Computed values

MgAl2Te3Se [P1] by r2SCAN+rVV10 and r2SCAN -> maximum squared thickness-shear coupling factor 1.1 %, maximum effective transverse piezoelectric coefficient e31,f 0.17 C m⁻², maximum energy harvesting figure of merit 0.36 GPa